- freestanding ZrO2 membrane with (201) faces and 7 cation layers, derived from the antipolar orthorhombic Pbca polymorph, indexed on a 10.1 × 5.3 × 5.1 Å cell, bare: r2SCAN+rVV10 (remark: the same calculation in HSE06 missed its lab check; the k-mesh can miss a band edge) ionisation energy (from the bulk band edge, mean of both faces) 6.35 eV
- vacuum-separated HfO2 (100) slab containing 6 cation layers and constructed from the monoclinic structure (space group P21/c), with 1 × (O replaced by 2 Cl) on each face per 27 Å² cell: one-shot HSE06 on r2SCAN+rVV10 orbitals and geometries (remark: not checked against measurements; the k-mesh can miss a band edge) ionisation energy (mean of both faces) 8.87 eV, electron affinity (mean of both faces) 3.50 eV, computed band gap (counting any surface states) 5.37 eV
- Pbcn Hf0.5Zr0.5O2 (111) slab in vacuum (5 cation layers), indexed on a 4.9 × 5.7 × 5.2 Å cell, Hf and Zr in alternate planes, with 2 H2O taken up on each face per 48 Å² cell: r2SCAN+rVV10 (remark: not checked against measurements; sensitive to the arrangement of H; the k-mesh can miss a band edge) ionisation energy (face with the higher vacuum level) 7.63 eV, ionisation energy (face with the lower vacuum level) 7.45 eV, electron affinity (face with the higher vacuum level) 2.66 eV, electron affinity (face with the lower vacuum level) 2.49 eV, computed band gap (counting any surface states) 4.96 eV
- unsupported (110) thin film of I41/amd anatase TiO2 with a thickness of 6 metal-atom layers, bare: r2SCAN+rVV10 (remark: not checked against measurements; the k-mesh can miss a band edge) ionisation energy (mean of both faces) 7.38 eV, electron affinity (mean of both faces) 4.25 eV, computed band gap (counting any surface states) 3.12 eV